DFT results

With r2SCAN+U, we obtain for V₅O₁₂ (P2₁/c, no. 14) (remark: without LO-TO splitting) a highest optical phonon frequency at Γ of 1023 1/cm. Calculations on Zr₄CN₃ (R3̄m, no. 166) with DFT-r2SCAN yield an electrical resistivity of a square nanowire 8 nm wide at 300 K (r2SCAN, with any SOC correction) of 26.2 μΩ cm, a r2SCAN Drude scattering time τ of electrons at 300 K, including any SOC correction of 5.9 fs, a Ziman resistivity ρ_e-ph at T = 77 K (r²SCAN plus SOC correction, if any) of 1.47 μΩ cm, a Drude plasma energy at the r2SCAN level, with any correction for the spin-orbit interaction of 6.98 eV, a relative increase in electron-phonon resistivity with temperature at 300 K in r²SCAN (spin-orbit correction included, if any) of 0.437 % per K and a maximum-to-minimum directional resistivity ratio from r2SCAN with any spin-orbit coupling correction of 1.29. With Boltzmann equation in the hybrid HSE06, with Sr's mass set to 24.3, we obtain for Sr₆ZrO₈ (Fm3̄m, no. 225) (temperature: 600, mass of: Sr, mass: 24.3) a wave-like tunneling fraction of κ_L at 600 K from the HSE06 Boltzmann transport equation with one element's atomic mass altered of 23.20 %, a 4ph share of the total scattering rate of heat-carrying phonons at 600 K (HSE06 phonon BTE, mass substitution on one element) of 10.0 %, a 50% heat accumulation mean free path Λ_50 at 600 K from the Boltzmann transport equation (HSE06, mass substitution on one element) of 14.0 nm, an a-axis lattice thermal conductivity at 600 K (BTE, HSE06, atomic mass of one element modified) of 3.13 W/mK, a κ_ph,b (600 K, HSE06 BTE, modified mass for one atomic species) of 3.13 W/mK and a lattice thermal conductivity along the c axis at 600 K (BTE, HSE06) with the atomic mass of one element altered of 3.13 W/mK. With DFT-r2SCAN, we obtain for Ca₂Au₆Si(110) surface (Fm3̄m, no. 225) a γ_surf of 0.8 J/m^2. With G₀W₀@r2SCAN, we obtain for In4Se3S (R3m) (start: r²SCAN, carriers: electrons) a smallest principal electron effective mass (G₀W₀) of 0.14 m0, a m_e* (G0W0, heaviest direction) of 0.17 m0, an assured G0W0 electron DOS effective mass of 0.15 m0, a G0W0 Fermi surface complexity factor for electrons of 1 and an assured Fermi surface complexity factor for electrons from G0W0 of 1. With DFT-r2SCAN, we obtain for Ba₂NbO₄(001) surface (I4/mmm, no. 139) a γ_surf of 0.5 J/m^2. Calculations on Zr₁₀C₉ (C2/c, no. 15) with DFT-r2SCAN yield a width of the hyperbolic energy window of 0.00 eV, a metric chroma (C*) of 3, a L* value of 71.8, a CIE a* of 0.00, a yellowness (b*) of 3 and a lowest principal plasma energy of 2.05 eV. Calculations on FeAlTeO₆ (P3̄1c, no. 163) with r2SCAN+U yield a largest atom-resolved magnetic moment of 4.11 Bohr magnetons, a net magnetization of 0.00 T and an energy gain of the FM state over the most stable alternative spin configuration of -20 meV per magnetic atom.